gas-phase dissociation ZrF4(py) → ZrF4 + pyridine, py: pyridine by PBE0-D3(BJ)//ωB97X-D3(BJ) (remark: not checked against measurements) -> D_0 1.01 eV
the gas-phase dissociation AlH2(nBu) → AlH(nBu) + H by ωB97M-V//ωB97X-D3(BJ) (remark: not checked against measurements) -> D_0 3.69 eV
gas-phase dissociation OsMe2 → OsMe + CH3 by CCSD(T)//ωB97X-D3(BJ) (remark: not checked against measurements) -> D_0 2.63 eV
ReO3(OH) → ReO3 + OH (gas phase) by PBE0-D3(BJ)//ωB97X-D3(BJ) (remark: not checked against measurements) -> D_0 4.56 eV
gas-phase dissociation YCp3 → YCp2 + Cp by PBE0-D3(BJ)//ωB97X-D3(BJ) (remark: not checked against measurements) -> D_0 3.95 eV
the gas-phase dissociation CFClI2 → CFClI + I by B2GP-PLYP-D3(BJ)//ωB97X-D3(BJ) (remark: not checked against measurements) -> D_0 1.82 eV
the gas-phase dissociation OsO4 → OsO3 + O by B2GP-PLYP-D3(BJ)//ωB97X-D3(BJ) (remark: not checked against measurements) -> D_0 4.81 eV
gas-phase dissociation MoCl3(OMe) → MoCl2(OMe) + Cl by CCSD(T)//ωB97X-D3(BJ) (remark: not checked against measurements) -> D_0 3.34 eV
gas-phase dissociation MoO(Me-amd)2 → Mo(Me-amd)2 + O, Me-amd: N,N'-dimethylacetamidinato by r2SCAN-D4//ωB97X-D3(BJ) (remark: not checked against measurements) -> D_0 7.07 eV
dissociation of gaseous TeBr into Te and Br atoms by CCSD(T)//ωB97X-D3(BJ) (remark: not checked against measurements) -> D_0 2.12 eV
splitting of a free ZrHCl2 molecule into neutral ZrCl2 and H fragments by PBE0-D3(BJ)//ωB97X-D3(BJ) (remark: not checked against measurements) -> D_0 2.95 eV
splitting of a free SiHFClBr molecule into neutral SiFClBr and H fragments by r2SCAN-D4//ωB97X-D3(BJ) (remark: not checked against measurements) -> D_0 3.73 eV
the gas-phase dissociation AcOnBu → CH3CH2CH2CHOC(O)CH3 + H, parent molecule: butyl acetate by B2GP-PLYP-D3(BJ)//ωB97X-D3(BJ) (remark: not checked against measurements) -> D_0 4.06 eV
splitting of a free AsCl2(SH) molecule into neutral AsCl(SH) and Cl fragments by B2GP-PLYP-D3(BJ)//ωB97X-D3(BJ) (remark: not checked against measurements) -> D_0 3.09 eV
the gas-phase dissociation Si(OH)3(OMe) → Si(OH)2(OMe) + OH by ωB97M-V//ωB97X-D3(BJ) (remark: not checked against measurements) -> D_0 5.92 eV
the gas-phase dissociation BCl2(PH3) → BCl(PH3) + Cl by PBE0-D3(BJ)//ωB97X-D3(BJ) (remark: not checked against measurements; a ground state's spin is unsure; a ligand is only loosely held, with no true bond) -> D_0 4.69 eV
gas-phase dissociation HfBr(NMe2)3 → HfBr(NMe2)2 + NMe2 by B2GP-PLYP-D3(BJ)//ωB97X-D3(BJ) (remark: not checked against measurements) -> D_0 4.33 eV
SnH2(NH2)2 → SnH2(NH2) + NH2 (gas phase) by PBE0-D3(BJ)//ωB97X-D3(BJ) (remark: not checked against measurements) -> D_0 2.99 eV
gas-phase dissociation InHMe → InH + CH3 by ωB97M-V//ωB97X-D3(BJ) (remark: not checked against measurements) -> D_0 1.15 eV
the gas-phase dissociation SnH3Me → SnH2Me + H by CCSD(T)//ωB97X-D3(BJ) (remark: not checked against measurements) -> D_0 3.24 eV
the gas-phase dissociation HNO → NH + O by CCSD(T)//ωB97X-D3(BJ) (remark: not checked against measurements) -> D_0 5.02 eV
the gas-phase dissociation tBuCOOH → (CH3)3CCO + OH, parent molecule: pivalic acid by CCSD(T)//ωB97X-D3(BJ) (remark: not checked against measurements) -> D_0 4.59 eV
the gas-phase dissociation Sb(CF3)Cl2 → Sb(CF3)Cl + Cl by r2SCAN-D4//ωB97X-D3(BJ) (remark: not checked against measurements) -> D_0 3.36 eV
gas-phase dissociation triaz → CH3CHNNNCH(CH3)2 + CH3, parent molecule: the neutral radical of the 1,3-diisopropyltriazenido ligand by B2GP-PLYP-D3(BJ)//ωB97X-D3(BJ) (remark: not checked against measurements) -> D_0 0.98 eV